Relaxed structures from a DFT study of these cases:
- tris(cyclopentadienyl)lanthanum adsorbed on a full inhibitor layer of butanethiol (bound by BuSH + OH* → C4H9S* + H2O; 3.3 per nm²) on amorphous HfO2 with 6.7 OH per nm²
- the reaction [C4H9S]* + LaCp3 → C5H5* + [C4H9S]La(C5H5)2* (LaCp3 = tris(cyclopentadienyl)lanthanum) at a full inhibitor layer of butanethiol (bound by BuSH + OH* → C4H9S* + H2O; 3.3 per nm²) on amorphous HfO2 with 6.7 OH per nm²
- the reaction O-H* + LaCp3 → O-La(C5H5)2* + CpH (LaCp3 = tris(cyclopentadienyl)lanthanum) at a full inhibitor layer of butanethiol (bound by BuSH + OH* → C4H9S* + H2O; 3.3 per nm²) on amorphous HfO2 with 6.7 OH per nm²
- tris(cyclopentadienyl)lanthanum adsorbed on a full inhibitor layer of butanethiol (bound by BuSH + OH* → C4H9S* + H2O; 3.3 per nm²), less one molecule per cell, on amorphous HfO2 with 6.7 OH per nm²
- the reaction O-H* + LaCp3 → O-La(C5H5)2* + CpH (LaCp3 = tris(cyclopentadienyl)lanthanum) at a full inhibitor layer of butanethiol (bound by BuSH + OH* → C4H9S* + H2O; 3.3 per nm²), less one molecule per cell, on amorphous HfO2 with 6.7 OH per nm²
- the reaction [C4H9S]* + LaCp3 → C5H5* + [C4H9S]La(C5H5)2 (LaCp3 = tris(cyclopentadienyl)lanthanum) at a full inhibitor layer of butanethiol (bound by BuSH + OH* → C4H9S* + H2O; 3.3 per nm²), less one molecule per cell, on amorphous HfO2 with 6.7 OH per nm²

They can include metastable forms and reference structures, such as a clean host or a free molecule. Learned potentials proposed many of the starting structures, and made any amorphous part.

A slab (C12H38Hf28O60S3), relaxed in r2SCAN+rVV10 with the first 49 atoms held:
141
Lattice="11.0452 0 0 -0.3012 10.8186 0 0 0 30" pbc="T T F"
H 3.936 6.808 6
O 4.147 7.473 6.655
H 0.503 1.544 7.021
H 2.618 3.776 7.005
O 1.034 0.885 7.479
O 1.971 3.436 7.627
H 6.892 8.544 7.691
O 1.544 9.102 7.87
O 9.528 8.735 8.066
Hf 3.057 7.979 8.209
H 4.377 10.627 8.22
O 2.018 6.307 8.3
O 4.565 9.685 8.312
O 6.901 8.257 8.61
Hf -0.088 9.996 8.559
O 10.165 4.413 8.75
Hf 2.333 1.742 8.914
O 4.261 1.958 8.916
Hf 1.026 4.792 8.981
H 6.879 6.044 8.958
O 9.872 0.572 9.287
O 6.962 5.309 9.578
O 7.571 2.533 9.751
Hf 8.725 8.243 9.782
O 1.72 0.124 9.932
Hf 5.617 9.168 10.042
O 1.548 3.061 10.13
Hf 8.717 4.309 10.109
O 3.958 7.954 10.117
Hf 5.618 2.347 10.356
O 9.403 6.454 10.389
O 10.53 9.066 10.431
O 5.564 0.263 10.567
Hf 8.797 1.012 10.78
O 7.66 9.826 10.836
O 0.983 5.385 10.872
O 5.046 4.194 10.951
O 6.887 7.56 10.973
O 9.74 2.813 11.216
Hf 6.206 5.764 11.69
O 1.466 8.172 11.661
Hf 0.733 10.249 11.7
Hf -0.152 6.857 11.828
Hf 0.517 3.438 11.92
O 7.726 4.499 11.956
O 4.279 2.079 12.061
O 6.846 1.814 12.203
Hf 3.387 7.977 12.179
O 5.192 9.052 12.168
O 9.97 0.19 12.259
O 1.008 1.502 12.361
O 4.179 6.152 12.355
O 10.279 5.032 12.614
O 2.802 10.186 12.588
Hf 5.134 0.317 12.682
Hf 7.378 8.713 12.735
Hf 4.025 3.962 12.804
O 9.398 8.118 12.796
O 2.038 4.127 13.181
O 6.83 6.866 13.399
O 6.664 10.446 13.535
Hf 7.382 3.185 13.596
O 5.777 4.393 13.613
O 0.426 9.898 13.71
O 0.393 6.848 13.908
Hf 10.781 1.073 13.996
O 8.843 1.795 14.281
O -0.025 3.142 14.268
O 3.041 8.068 14.261
O 3.792 2.765 14.527
O 4.423 0.154 14.639
Hf 10.276 5.125 14.598
Hf 10.133 8.607 14.74
Hf 2.229 10.086 14.738
O 8.272 4.738 14.84
O 7.896 8.704 14.914
O 6.459 1.919 15.025
Hf 7.885 0.252 15.149
O 1.579 1.161 15.061
Hf 1.937 3.318 15.142
H 4.876 7.509 15.142
Hf 7.492 6.663 15.277
O 3.296 5.214 15.385
Hf 1.892 6.826 15.407
O 9.579 10.533 15.352
O 9.514 6.832 15.61
O 5.456 7.076 15.795
O 0.915 8.6 15.817
O 0.824 5.033 15.853
Hf 4.634 1.707 15.992
H 6.338 3.579 16.707
O 5.379 3.594 16.807
O 2.883 2.689 16.938
Hf 4.506 5.508 16.905
O 3.022 7.108 17.161
S 3.126 10.405 17.22
H 1.206 0.432 17.446
S 6.774 0.548 17.404
H 8.112 3.975 17.395
H 3.167 8.036 17.423
H -0.091 3.301 17.509
H 3.026 3.299 17.692
H 9.54 2.279 17.843
S 6.985 6.068 17.779
H 5.785 9.112 17.877
H 0.933 8.791 18.124
C 1.907 0 18.162
H 9.874 5.507 18.206
C 10.411 2.762 18.293
C 7.936 4.587 18.285
C 6.405 9.833 18.412
O 3.587 4.814 18.536
H 7.425 9.443 18.459
H 10.04 10.329 18.591
H 0.017 1.972 18.664
C 1.002 9.605 18.849
H 2.178 0.781 18.875
C 9.262 4.955 18.929
H 7.306 4.018 18.973
H 2.923 5.338 18.991
H 9.843 7.903 19.056
C 10.024 3.721 19.413
C 10.645 9.883 19.391
H 1.657 9.265 19.66
H 4.822 10.442 19.719
H 9.076 5.632 19.768
C 5.857 10.093 19.805
H 10.929 4.058 19.929
C 9.973 8.606 19.882
H 6.991 1.23 20.111
H 9.422 3.192 20.16
H 10.689 10.626 20.195
H 8.987 8.798 20.311
H 5.821 9.127 20.325
C 6.968 0.267 20.631
H 10.578 8.111 20.647
H 7.708 10.748 20.693
C 6.393 0.449 22.029
H 5.36 0.803 21.98
H 6.966 1.175 22.61
H 6.091 10.324 22.581

A slab (C27H53Hf28LaO60S3), relaxed in r2SCAN+rVV10 with the first 49 atoms held:
172
Lattice="11.0452 0 0 -0.3012 10.8186 0 0 0 32.5" pbc="T T F"
H 3.936 6.808 6
O 4.147 7.473 6.655
H 0.503 1.544 7.021
H 2.618 3.776 7.005
O 1.034 0.885 7.479
O 1.971 3.436 7.627
H 6.892 8.544 7.691
O 1.544 9.102 7.869
O 9.528 8.735 8.066
Hf 3.057 7.979 8.209
H 4.377 10.627 8.22
O 2.018 6.307 8.3
O 4.565 9.685 8.312
O 6.901 8.257 8.61
Hf -0.088 9.996 8.559
O 10.165 4.413 8.75
Hf 2.333 1.742 8.914
O 4.261 1.958 8.916
Hf 1.026 4.792 8.981
H 6.879 6.044 8.958
O 9.872 0.572 9.287
O 6.962 5.309 9.578
O 7.571 2.533 9.751
Hf 8.725 8.243 9.782
O 1.72 0.124 9.932
Hf 5.617 9.168 10.042
O 1.548 3.061 10.13
Hf 8.717 4.309 10.109
O 3.958 7.954 10.117
Hf 5.618 2.347 10.356
O 9.403 6.454 10.389
O 10.53 9.066 10.431
O 5.564 0.263 10.567
Hf 8.797 1.012 10.78
O 7.66 9.826 10.836
O 0.983 5.385 10.872
O 5.046 4.194 10.951
O 6.887 7.56 10.973
O 9.74 2.813 11.216
Hf 6.206 5.764 11.69
O 1.466 8.172 11.661
Hf 0.733 10.249 11.7
Hf -0.152 6.857 11.828
Hf 0.517 3.438 11.92
O 7.726 4.499 11.956
O 4.279 2.079 12.061
O 6.846 1.814 12.203
Hf 3.387 7.977 12.179
O 5.192 9.052 12.168
O 9.973 0.195 12.261
O 1.009 1.504 12.361
O 4.182 6.152 12.363
O 10.275 5.031 12.611
O 2.803 10.185 12.586
Hf 5.137 0.317 12.677
Hf 7.38 8.714 12.736
Hf 4.022 3.961 12.8
O 9.396 8.121 12.794
O 2.037 4.144 13.192
O 6.828 6.864 13.397
O 6.668 10.452 13.534
Hf 7.391 3.184 13.584
O 5.776 4.381 13.608
O 0.429 9.901 13.713
O 0.388 6.847 13.908
Hf 10.788 1.078 14
O 8.844 1.798 14.282
O -0.023 3.149 14.265
O 3.03 8.068 14.263
O 3.779 2.771 14.524
O 4.425 0.163 14.632
Hf 10.263 5.129 14.597
Hf 10.133 8.606 14.743
Hf 2.234 10.085 14.728
O 8.259 4.734 14.845
O 7.888 8.708 14.916
O 6.466 1.924 15.032
O 1.587 1.176 15.063
Hf 7.88 0.256 15.151
Hf 1.933 3.346 15.152
H 4.876 7.488 15.164
Hf 7.48 6.665 15.276
Hf 1.886 6.819 15.419
O 9.577 10.535 15.353
O 3.255 5.199 15.467
O 9.502 6.834 15.603
O 5.466 7.076 15.82
O 0.897 8.59 15.83
O 0.788 5.041 15.871
Hf 4.625 1.718 15.978
H 6.282 3.628 16.342
O 5.39 3.614 16.709
O 2.902 2.72 16.969
H 9.549 2.683 16.975
Hf 4.5 5.518 16.998
O 2.998 7.126 17.177
S 3.043 10.408 17.216
H 0.648 10.6 17.196
H 7.915 3.876 17.308
S 6.728 0.459 17.414
H 3.113 8.069 17.406
H 0.123 3.131 17.519
H 5.607 9.023 17.605
H 3.11 3.321 17.711
C 10.264 2.582 17.798
S 7.019 6.039 17.788
H 10.515 1.525 17.875
C 1.41 10.807 17.948
H 1.726 1.059 18.126
H 7.304 9.156 18.078
C 7.787 4.444 18.23
C 6.316 9.612 18.186
H 9.812 5.167 18.356
O 3.863 4.867 18.706
H 7.063 3.906 18.846
C 9.123 4.544 18.94
H 1.167 8.948 18.945
C 9.703 3.135 19.103
H 10.029 10.098 19.096
H 4.043 1.64 19.246
H 1.691 5.595 19.209
C 1.133 10.01 19.202
H 1.522 2.538 19.504
H 8.919 2.465 19.479
H 0.53 6.849 19.455
C 5.925 9.654 19.653
H 2.991 7.858 19.81
H 4.889 9.998 19.752
C -0.225 10.33 19.82
H 10.49 3.138 19.864
H 8.987 5.03 19.911
H 1.921 10.194 19.942
H 0.013 0.587 20.016
C 1.331 6.301 19.973
H 5.955 8.616 20.012
C 3.546 1.894 20.173
H 7.882 10.351 20.214
H 6.937 0.752 20.312
C 2.217 2.357 20.311
H 6.842 6.133 20.418
C 2.386 7.242 20.457
C 6.842 10.515 20.517
La 3.809 4.58 20.931
H 10.598 8.488 20.961
C 10.59 9.57 21.12
C 0.81 5.683 21.229
H 7.058 3.596 21.312
H 0.021 4.948 21.258
C 6.395 5.729 21.315
C 4.112 1.811 21.462
H 9.633 9.828 21.578
H 5.121 1.504 21.691
C 1.961 2.54 21.687
C 6.495 4.394 21.778
C 2.412 7.216 21.81
H 0.333 9.802 21.841
C 6.69 10.222 22.003
H 1.025 2.857 22.125
C 5.594 6.443 22.225
H 5.347 7.492 22.155
H 7.047 9.216 22.239
C 1.442 6.237 22.291
H 5.642 10.28 22.312
C 3.134 2.213 22.399
H 3.037 7.822 22.45
H 7.558 0.109 22.614
C 5.773 4.298 22.989
C 5.203 5.557 23.259
H 1.255 6.013 23.333
H 3.257 2.249 23.472
H 5.671 3.411 23.595
H 4.603 5.811 24.123

A slab (C22H47Hf28LaO60S3), relaxed in r2SCAN+rVV10 with the first 49 atoms held:
161
Lattice="11.0452 0 0 -0.3012 10.8186 0 0 0 32.5" pbc="T T F"
H 3.936 6.808 6
O 4.147 7.473 6.655
H 0.503 1.544 7.021
H 2.618 3.776 7.005
O 1.034 0.885 7.479
O 1.971 3.436 7.627
H 6.892 8.544 7.691
O 1.544 9.102 7.869
O 9.528 8.735 8.066
Hf 3.057 7.979 8.209
H 4.377 10.627 8.22
O 2.018 6.307 8.3
O 4.565 9.685 8.312
O 6.901 8.257 8.61
Hf -0.088 9.996 8.559
O 10.165 4.413 8.75
Hf 2.333 1.742 8.914
O 4.261 1.958 8.916
Hf 1.026 4.792 8.981
H 6.879 6.044 8.958
O 9.872 0.572 9.287
O 6.962 5.309 9.578
O 7.571 2.533 9.751
Hf 8.725 8.243 9.782
O 1.72 0.124 9.932
Hf 5.617 9.168 10.042
O 1.548 3.061 10.13
Hf 8.717 4.309 10.109
O 3.958 7.954 10.117
Hf 5.618 2.347 10.356
O 9.403 6.454 10.389
O 10.53 9.066 10.431
O 5.564 0.263 10.567
Hf 8.797 1.012 10.78
O 7.66 9.826 10.836
O 0.983 5.385 10.872
O 5.046 4.194 10.951
O 6.887 7.56 10.973
O 9.74 2.813 11.216
Hf 6.206 5.764 11.69
O 1.466 8.172 11.661
Hf 0.733 10.249 11.7
Hf -0.152 6.857 11.828
Hf 0.517 3.438 11.92
O 7.726 4.499 11.956
O 4.279 2.079 12.061
O 6.846 1.814 12.203
Hf 3.387 7.977 12.179
O 5.192 9.052 12.168
O 9.971 0.191 12.261
O 1.007 1.502 12.359
O 4.183 6.153 12.363
O 10.274 5.031 12.61
O 2.802 10.184 12.59
Hf 5.139 0.32 12.68
Hf 7.379 8.712 12.737
Hf 4.022 3.962 12.8
O 9.396 8.122 12.793
O 2.036 4.135 13.184
O 6.831 6.865 13.402
O 6.667 10.449 13.534
Hf 7.386 3.183 13.591
O 5.777 4.385 13.608
O 0.428 9.898 13.711
O 0.387 6.847 13.908
Hf 10.783 1.074 13.995
O 8.842 1.793 14.282
O -0.027 3.145 14.261
O 3.027 8.068 14.262
O 3.786 2.773 14.523
O 4.42 0.164 14.635
Hf 10.264 5.127 14.593
Hf 10.132 8.609 14.741
Hf 2.234 10.084 14.73
O 8.262 4.732 14.858
O 7.892 8.708 14.918
O 6.459 1.917 15.023
O 1.581 1.167 15.059
Hf 1.932 3.327 15.145
Hf 7.884 0.25 15.152
H 4.877 7.482 15.156
Hf 7.478 6.665 15.285
O 3.267 5.204 15.425
Hf 1.881 6.825 15.417
O 9.58 10.536 15.357
O 9.504 6.835 15.599
O 5.46 7.061 15.812
O 0.9 8.597 15.831
O 0.798 5.032 15.862
Hf 4.626 1.717 15.985
H 6.326 3.622 16.456
O 5.407 3.612 16.748
O 2.887 2.686 16.946
H 10.186 3.077 16.932
Hf 4.473 5.497 16.96
O 3.009 7.135 17.158
S 3.092 10.402 17.23
H 0.726 10.803 17.22
S 6.745 0.536 17.398
H 3.158 8.076 17.375
H 9.776 5.575 17.594
H 3.082 3.34 17.658
H 7.885 3.884 17.754
S 6.973 6.116 17.823
C 10.253 2.772 17.982
H 5.679 9.168 18.043
C 1.472 10.756 18.013
H 0.059 2.095 18.071
H 9.35 2.201 18.209
H 1.855 0.933 18.445
C 7.998 4.728 18.436
H 7.398 9.401 18.387
O 3.57 4.772 18.526
C 9.459 5.141 18.545
H 10.046 9.684 18.487
C 6.41 9.861 18.464
H 1.249 8.716 18.655
H 0.387 4.373 18.782
C 10.406 3.988 18.892
C 1.069 9.723 19.049
H 9.547 5.942 19.285
H 7.588 4.424 19.403
C 10.633 9.849 19.399
H 3.682 1.729 19.504
H 10.714 0.056 19.717
H 3.635 8.133 19.737
H 10.275 3.681 19.937
H 1.686 9.836 19.949
C 6.084 10.193 19.91
H 5.047 10.539 19.986
H 7.111 1.388 20.137
H 10.471 7.85 20.209
H 8.354 0.167 20.282
H 1.128 1.839 20.346
C 3.337 2.097 20.461
H 5.734 6.629 20.452
C 10.2 8.873 20.484
H 6.131 9.254 20.473
C 7.317 0.396 20.554
La 2.82 4.879 20.57
H 9.121 8.897 20.649
C 3.727 7.564 20.652
C 1.998 2.168 20.898
C 4.834 6.776 21.034
H 10.688 9.103 21.435
C 4.156 2.614 21.49
H 5.234 2.692 21.461
C 2.764 7.492 21.683
H 1.816 8.013 21.702
C 7.172 0.417 22.07
C 1.99 2.706 22.209
C 4.556 6.218 22.304
H 6.135 0.596 22.362
H 7.789 1.195 22.525
H 7.17 10.277 22.501
C 3.323 2.974 22.577
C 3.278 6.664 22.707
H 1.116 2.854 22.83
H 5.215 5.579 22.875
H 3.652 3.38 23.523
H 2.787 6.426 23.641

A slab (C12H38Hf28O60S3), relaxed in r2SCAN+rVV10 with the first 49 atoms held:
141
Lattice="11.0452 0 0 -0.3012 10.8186 0 0 0 30" pbc="T T F"
H 3.936 6.808 6
O 4.147 7.473 6.655
H 0.503 1.544 7.021
H 2.618 3.776 7.005
O 1.034 0.885 7.479
O 1.971 3.436 7.627
H 6.892 8.544 7.691
O 1.544 9.102 7.87
O 9.528 8.735 8.066
Hf 3.057 7.979 8.209
H 4.377 10.627 8.22
O 2.018 6.307 8.3
O 4.565 9.685 8.312
O 6.901 8.257 8.61
Hf -0.088 9.996 8.559
O 10.165 4.413 8.75
Hf 2.333 1.742 8.914
O 4.261 1.958 8.916
Hf 1.026 4.792 8.981
H 6.879 6.044 8.958
O 9.872 0.572 9.287
O 6.962 5.309 9.578
O 7.571 2.533 9.751
Hf 8.725 8.243 9.782
O 1.72 0.124 9.932
Hf 5.617 9.168 10.042
O 1.548 3.061 10.13
Hf 8.717 4.309 10.109
O 3.958 7.954 10.117
Hf 5.618 2.347 10.356
O 9.403 6.454 10.389
O 10.53 9.066 10.431
O 5.564 0.263 10.567
Hf 8.797 1.012 10.78
O 7.66 9.826 10.836
O 0.983 5.385 10.872
O 5.046 4.194 10.951
O 6.887 7.56 10.973
O 9.74 2.813 11.216
Hf 6.206 5.764 11.69
O 1.466 8.172 11.661
Hf 0.733 10.249 11.7
Hf -0.152 6.857 11.828
Hf 0.517 3.438 11.92
O 7.726 4.499 11.956
O 4.279 2.079 12.061
O 6.846 1.814 12.203
Hf 3.387 7.977 12.179
O 5.192 9.052 12.168
O 9.965 0.19 12.263
O 1.003 1.5 12.358
O 4.177 6.151 12.357
O 10.28 5.032 12.608
O 2.801 10.186 12.587
Hf 5.132 0.316 12.68
Hf 7.377 8.714 12.737
Hf 4.023 3.962 12.804
O 9.396 8.116 12.797
O 2.038 4.129 13.184
O 6.82 6.869 13.4
O 6.662 10.448 13.538
Hf 7.38 3.183 13.598
O 5.775 4.39 13.617
O 0.424 9.896 13.71
O 0.401 6.847 13.905
Hf 10.775 1.073 13.993
O 8.838 1.798 14.289
O -0.028 3.142 14.264
O 3.041 8.072 14.265
O 3.788 2.763 14.531
O 4.421 0.146 14.642
Hf 10.284 5.127 14.589
Hf 10.133 8.61 14.741
Hf 2.226 10.081 14.736
O 8.282 4.741 14.814
O 7.895 8.703 14.917
O 6.458 1.922 15.044
O 1.574 1.164 15.055
Hf 1.931 3.315 15.143
Hf 7.876 0.254 15.155
H 4.9 7.529 15.207
Hf 7.5 6.655 15.271
O 3.307 5.215 15.401
Hf 1.896 6.826 15.412
O 9.575 10.535 15.351
O 9.518 6.832 15.598
O 0.83 5.032 15.848
O 5.482 7.078 15.845
O 0.913 8.595 15.825
Hf 4.616 1.698 15.995
H 6.303 3.552 16.719
O 5.345 3.566 16.822
O 2.863 2.691 16.943
Hf 4.517 5.498 16.917
H 8.036 3.781 17.127
O 3.028 7.11 17.169
S 3.059 10.427 17.229
H 1.041 0.226 17.318
H 10.29 2.968 17.346
S 6.739 0.456 17.415
H 3.153 8.041 17.431
H 3.022 3.306 17.689
H 9.901 5.407 17.713
S 7.073 5.912 17.745
H 5.579 9.045 17.668
C 8.042 4.382 18.045
C 1.784 0.014 18.087
H 7.277 9.151 18.146
C 6.302 9.638 18.231
C 10.348 3.397 18.358
C 9.493 4.666 18.407
H 0.895 8.799 18.399
H 0.351 3.679 18.501
H 1.96 0.94 18.633
O 3.588 4.828 18.551
H 7.523 3.824 18.825
H 2.922 5.361 18.991
C 1.013 9.708 18.996
H 8.944 1.951 19.185
H 10.634 1.489 19.344
C 9.948 2.337 19.376
H 9.542 5.115 19.404
H 0.01 9.977 19.353
C 5.887 9.755 19.686
H 4.945 10.31 19.746
H 4.971 7.81 19.771
H 2.896 9.114 19.859
H 6.659 7.817 20.215
C 1.908 9.44 20.203
H 6.633 10.34 20.234
C 5.728 8.38 20.326
H 9.968 2.746 20.39
H 2.917 0.637 20.641
H 1.488 8.602 20.768
C 2.057 10.649 21.12
H 1.378 0.228 21.401
C 5.337 8.456 21.795
H 4.39 8.984 21.92
H 2.584 10.393 22.041
H 5.227 7.462 22.23
H 6.093 8.993 22.372

A slab (C12H38Hf28O60S3), relaxed in r2SCAN+rVV10 with the first 49 atoms held:
141
Lattice="11.0452 0 0 -0.3012 10.8186 0 0 0 30" pbc="T T F"
H 3.936 6.808 6
O 4.147 7.473 6.655
H 0.503 1.544 7.021
H 2.618 3.776 7.005
O 1.034 0.885 7.479
O 1.971 3.436 7.627
H 6.892 8.544 7.691
O 1.544 9.102 7.87
O 9.528 8.735 8.066
Hf 3.057 7.979 8.209
H 4.377 10.627 8.22
O 2.018 6.307 8.3
O 4.565 9.685 8.312
O 6.901 8.257 8.61
Hf -0.088 9.996 8.559
O 10.165 4.413 8.75
Hf 2.333 1.742 8.914
O 4.261 1.958 8.916
Hf 1.026 4.792 8.981
H 6.879 6.044 8.958
O 9.872 0.572 9.287
O 6.962 5.309 9.578
O 7.571 2.533 9.751
Hf 8.725 8.243 9.782
O 1.72 0.124 9.932
Hf 5.617 9.168 10.042
O 1.548 3.061 10.13
Hf 8.717 4.309 10.109
O 3.958 7.954 10.117
Hf 5.618 2.347 10.356
O 9.403 6.454 10.389
O 10.53 9.066 10.431
O 5.564 0.263 10.567
Hf 8.797 1.012 10.78
O 7.66 9.826 10.836
O 0.983 5.385 10.872
O 5.046 4.194 10.951
O 6.887 7.56 10.973
O 9.74 2.813 11.216
Hf 6.206 5.764 11.69
O 1.466 8.172 11.661
Hf 0.733 10.249 11.7
Hf -0.152 6.857 11.828
Hf 0.517 3.438 11.92
O 7.726 4.499 11.956
O 4.279 2.079 12.061
O 6.846 1.814 12.203
Hf 3.387 7.977 12.179
O 5.192 9.052 12.168
O 9.965 0.191 12.263
O 1.005 1.5 12.361
O 4.179 6.151 12.358
O 10.281 5.032 12.609
O 2.799 10.186 12.586
Hf 5.132 0.317 12.68
Hf 7.377 8.713 12.738
Hf 4.024 3.963 12.803
O 9.395 8.116 12.798
O 2.039 4.131 13.182
O 6.819 6.868 13.401
O 6.662 10.448 13.539
Hf 7.381 3.184 13.597
O 5.776 4.39 13.616
O 0.422 9.894 13.709
O 0.399 6.849 13.907
Hf 10.775 1.072 13.995
O 8.839 1.798 14.289
O -0.027 3.142 14.264
O 3.039 8.069 14.265
O 3.788 2.763 14.527
O 4.421 0.147 14.639
Hf 10.284 5.127 14.59
Hf 10.132 8.61 14.743
Hf 2.221 10.086 14.736
O 8.282 4.74 14.817
O 7.893 8.702 14.918
O 6.46 1.923 15.041
O 1.573 1.16 15.061
Hf 1.932 3.316 15.14
Hf 7.877 0.255 15.155
H 4.899 7.529 15.207
Hf 7.499 6.655 15.272
O 9.573 10.534 15.348
O 3.306 5.213 15.402
Hf 1.894 6.829 15.415
O 9.517 6.831 15.6
O 0.831 5.033 15.848
O 5.48 7.077 15.845
O 0.912 8.598 15.83
Hf 4.621 1.7 15.991
H 6.302 3.551 16.733
O 5.343 3.566 16.826
O 2.863 2.682 16.935
Hf 4.513 5.499 16.919
H 8.02 3.785 17.131
O 3.031 7.109 17.172
S 3.108 10.4 17.204
H 10.263 2.973 17.305
S 6.755 0.474 17.42
H 3.181 8.043 17.412
H 3.023 3.289 17.687
H 9.892 5.41 17.706
H 5.609 9.06 17.668
H 1.439 0.806 17.768
S 7.068 5.919 17.753
C 8.035 4.386 18.048
H 0.955 9.881 18.038
H 7.279 9.19 18.234
C 1.61 10.739 18.199
C 10.342 3.392 18.319
C 6.297 9.669 18.256
H 0.349 3.669 18.446
C 9.492 4.662 18.396
O 3.578 4.817 18.547
H 7.521 3.829 18.832
H 2.906 5.346 18.983
H 8.94 1.96 19.17
H 10.623 1.461 19.262
C 9.957 2.323 19.333
H 3.847 1.511 19.364
H 9.554 5.099 19.399
C 2.231 0.12 19.673
H 2.3 2.263 19.682
H 4.75 7.942 19.721
C 5.799 9.817 19.682
H 4.887 10.422 19.679
C 2.944 1.429 19.982
H 2.527 10.092 20.033
H 1.289 0.087 20.234
H 6.407 7.835 20.268
C 5.512 8.461 20.318
H 6.539 10.365 20.276
H 10.021 2.713 20.353
C 3.318 1.564 21.45
H 3.808 2.518 21.647
H 4.003 0.769 21.754
C 5.038 8.582 21.759
H 4.114 9.161 21.823
H 2.433 1.5 22.089
H 4.85 7.603 22.202
H 5.786 9.089 22.374

A slab (C13H34Hf28O60S2), relaxed in r2SCAN+rVV10 with the first 49 atoms held:
137
Lattice="11.0452 0 0 -0.3012 10.8186 0 0 0 32.5" pbc="T T F"
H 3.936 6.808 6
O 4.147 7.473 6.655
H 0.503 1.544 7.021
H 2.618 3.776 7.005
O 1.034 0.885 7.479
O 1.971 3.436 7.627
H 6.892 8.544 7.691
O 1.544 9.102 7.869
O 9.528 8.735 8.066
Hf 3.057 7.979 8.209
H 4.377 10.627 8.22
O 2.018 6.307 8.3
O 4.565 9.685 8.312
O 6.901 8.257 8.61
Hf -0.088 9.996 8.559
O 10.165 4.413 8.75
Hf 2.333 1.742 8.914
O 4.261 1.958 8.916
Hf 1.026 4.792 8.981
H 6.879 6.044 8.958
O 9.872 0.572 9.287
O 6.962 5.309 9.578
O 7.571 2.533 9.751
Hf 8.725 8.243 9.782
O 1.72 0.124 9.932
Hf 5.617 9.168 10.042
O 1.548 3.061 10.13
Hf 8.717 4.309 10.109
O 3.958 7.954 10.117
Hf 5.618 2.347 10.356
O 9.403 6.454 10.389
O 10.53 9.066 10.431
O 5.564 0.263 10.567
Hf 8.797 1.012 10.78
O 7.66 9.826 10.836
O 0.983 5.385 10.872
O 5.046 4.194 10.951
O 6.887 7.56 10.973
O 9.74 2.813 11.216
Hf 6.206 5.764 11.69
O 1.466 8.172 11.661
Hf 0.733 10.249 11.7
Hf -0.152 6.857 11.828
Hf 0.517 3.438 11.92
O 7.726 4.499 11.956
O 4.279 2.079 12.061
O 6.846 1.814 12.203
Hf 3.387 7.977 12.179
O 5.192 9.052 12.168
O 9.972 0.189 12.257
O 1.009 1.5 12.359
O 4.179 6.153 12.364
O 10.281 5.032 12.606
O 2.804 10.187 12.597
Hf 5.141 0.321 12.686
Hf 7.374 8.708 12.742
Hf 4.021 3.963 12.793
O 9.392 8.117 12.796
O 2.038 4.133 13.184
O 6.813 6.868 13.414
O 6.667 10.441 13.542
Hf 7.375 3.188 13.599
O 5.774 4.395 13.593
O 0.425 9.896 13.71
O 0.393 6.847 13.907
Hf 10.778 1.071 13.989
O 8.84 1.793 14.277
O -0.028 3.14 14.256
O 3.02 8.062 14.262
O 3.802 2.801 14.541
O 4.416 0.179 14.648
Hf 10.278 5.123 14.589
Hf 10.126 8.609 14.738
Hf 2.229 10.097 14.739
O 8.277 4.742 14.809
O 7.889 8.681 14.928
O 6.453 1.908 15.001
O 1.573 1.163 15.057
Hf 1.927 3.324 15.141
H 4.94 7.162 15.089
Hf 7.881 0.264 15.152
Hf 7.502 6.626 15.281
O 9.568 10.531 15.345
O 3.26 5.222 15.435
Hf 1.869 6.843 15.416
O 9.525 6.828 15.599
O 5.485 6.877 15.843
O 0.9 8.612 15.831
O 0.804 5.023 15.861
Hf 4.656 1.742 15.991
O 5.407 3.667 16.833
O 2.881 2.687 16.926
Hf 4.381 5.467 17.02
H 6.285 3.618 17.249
O 2.993 7.142 17.185
S 3.144 10.432 17.221
S 6.798 0.644 17.423
H 3.142 8.08 17.411
H 1.233 0.464 17.547
H 7.835 7.485 17.575
H 2.938 3.272 17.712
H 9.319 5.256 17.677
C 7.469 6.484 17.812
C 8.316 5.375 18.062
C 1.968 0.036 18.23
H 0.82 8.896 18.225
H 5.61 9.372 18.187
H 7.349 9.516 18.523
O 3.305 4.769 18.558
C 6.257 6.264 18.571
C 6.391 10.038 18.561
H 5.54 7.044 18.825
H 2.277 0.826 18.917
C 7.642 4.477 18.896
H 2.578 5.255 18.953
C 1.092 9.652 18.965
H 8.009 3.511 19.215
C 6.401 5.042 19.248
H 0.158 9.979 19.441
H 2.947 8.739 19.573
H 5.654 4.586 19.882
H 5.462 0.253 19.981
C 1.998 9.042 20.031
C 6.093 10.495 19.977
H 7.185 0.359 20.306
H 1.53 8.122 20.396
H 5.105 8.723 20.694
H 6.849 8.666 20.83
H 3.13 0.039 20.9
C 5.983 9.326 20.951
C 2.275 9.968 21.208
H 1.343 10.302 21.67
H 2.866 9.466 21.975
C 5.888 9.79 22.398
H 5.045 10.471 22.537
H 6.794 10.322 22.695
H 5.755 8.95 23.08

A molecule (C14H19LaS), relaxed in r2SCAN+rVV10:
35
C14H19LaS
C 0.445 -1.039 -3.484
C -1.02 -0.847 -3.122
C -1.212 -0.428 -1.666
C -2.67 -0.226 -1.273
S -2.954 0.236 0.481
H 0.564 -1.342 -4.525
H 1.01 -0.115 -3.341
H 0.906 -1.809 -2.86
H -1.576 -1.773 -3.296
H -1.471 -0.088 -3.768
H -0.759 -1.215 -1.038
H -0.648 0.511 -1.523
H -3.22 -1.15 -1.468
H -3.105 0.553 -1.903
La -0.277 0.325 1.137
C 1.803 -1.487 1.758
C 1.312 -1.047 3.004
C 0.009 -1.575 3.17
C -0.303 -2.347 2.031
C 0.803 -2.287 1.155
H 2.777 -1.269 1.345
H 1.845 -0.429 3.713
H -0.629 -1.433 4.032
H -1.228 -2.877 1.857
H 0.891 -2.801 0.207
C -0.089 3.105 1.45
C 1.045 2.592 2.126
C 1.937 2.082 1.158
C 1.348 2.262 -0.112
C 0.098 2.903 0.069
H -0.949 3.573 1.908
H 1.217 2.621 3.193
H 2.9 1.634 1.355
H 1.795 1.996 -1.061
H -0.595 3.187 -0.71
